Computed values

HSE06+BSE predicts that KSrSb (P4/nmm, tetragonal) has a median energy of optical transitions of 2.995 eV. r²SCAN predicts that CaAg2Se2 (I4/mmm, tetragonal) (at the lattice parameters of SrAg2Se2) has a median energy of optical transitions of 3.851 eV. r²SCAN+D3(BJ) predicts that Na2CdOTe (P4/mmm, tetragonal) has a median energy of optical transitions of 4.091 eV. TASK gives Rb2NaAsCl6 (Fm-3m, cubic) a median energy of optical transitions of 10.58 eV. GGA-PBEsol predicts that SrHgF4 (P4/mmm) has a median energy of optical transitions of 10.70 eV. AM05 gives CsNaMgSe2 (I-4m2, tetragonal) a median energy of optical transitions of 5.578 eV. HSE06+BSE predicts that CdBiO2I (I4mm, tetragonal) has a median energy of optical transitions of 4.888 eV. GGA-PBEsol gives LiSrP (P63/mmc, hexagonal) (at the lattice parameters of LiSrAs) a median energy of optical transitions of 3.336 eV. TASK gives Rb2NaInCl6 (Fm-3m) a median energy of optical transitions of 12.64 eV. HLE17 predicts that CsIO3 (Pmn21, orthorhombic) has a median energy of optical transitions of 7.727 eV. r²SCAN gives NaAgGa2O4 (R-3m, rhombohedral) (superlattice with a 1 + 1 repeat) a median energy of optical transitions of 6.270 eV. HSE06+BSE gives RbCsO (F-43m, cubic) a median energy of optical transitions of 5.641 eV. HSE06+BSE predicts that BiNbO4 (C2, monoclinic) has a median energy of optical transitions of 6.131 eV. SCAN+rVV10 predicts that RbK2CuSe2 (I4/mmm, tetragonal) has a median energy of optical transitions of 5.480 eV. mBJ gives Rb2CsIrO6 (Fm-3m, cubic) a median energy of optical transitions of 2.260 eV. HSE06+BSE predicts that NaO (P42/mnm, tetragonal) has a median energy of optical transitions of 7.087 eV. rMGGAC predicts that Ba2AuTlO4 (P4/mmm, tetragonal) has a median energy of optical transitions of 6.405 eV. HSE06+BSE predicts that NaInF2Cl2 (P4/mmm, tetragonal) has a median energy of optical transitions of 8.025 eV. r²SCAN predicts that YBiO2F2 (P-4m2, tetragonal) has a median energy of optical transitions of 7.502 eV. r²SCAN predicts that KBiS2 (P-3m1, trigonal) has a median energy of optical transitions of 4.271 eV. HLE17 gives Sr2AlNbO6 (Fm-3m) a median energy of optical transitions of 8.894 eV. vdW-DF2 predicts that Li2TiF6 (Fm-3m, cubic) has a median energy of optical transitions of 7.921 eV.